Simulation summary

crystal & symmetry & method & V/N [A^3/atom] \\
\hline
GaAl & R-3m & MACE-MPA-0 (machine-learned potential) & 17.3 \\